Calculated properties

## Nb3Ag (Pm-3n)
r2SCAN+rVV10 results
remark: the magnetic order is undecided
magnetic moment: 0.17 μB per atom

## chromic oxide (Cr2O3) (Immm)
r2SCAN+U results
magnetic moment: 0.00 μB per atom

## Li11Ni5Ge4O17F3 (P-1)
r2SCAN meta-GGA results
magnetic moment: 0.00 μB per atom

## nickel dioxide (NiO2) (C2/m)
r2SCAN+U+rVV10 results
magnetic moment: 0.00 μB per atom

## Ni3MnO4 (Pm-3m)
r2SCAN+U results
magnetic moment: 0.00 μB per atom

## Cu5Te4 (P4mm)
r2SCAN meta-GGA results
magnetic moment: 0.00 μB per atom

## Nb2Mo2C3 (Pmn21)
r2SCAN meta-GGA results
magnetic moment: 0.00 μB per atom

## TiW3 (Fm-3m)
r2SCAN meta-GGA results
magnetic moment: 0.00 μB per atom

## Ca7ZrN6 (Ibam)
r2SCAN meta-GGA results
magnetic moment: 0.00 μB per atom

## CaMg2Sb2 (P-3m1)
r2SCAN meta-GGA results
magnetic moment: 0.00 μB per atom

## NiCu3Zn2 (P4/mmm)
r2SCAN meta-GGA results
magnetic moment: 0.00 μB per atom

## GeB2Te (I-42d)
r2SCAN meta-GGA results
magnetic moment: 0.00 μB per atom